First-principles data

r²SCAN gives AgPt4Ba2Ge3 (space group P-4m2, tetragonal) a density of states at the Fermi level of 0.50 per eV per atom.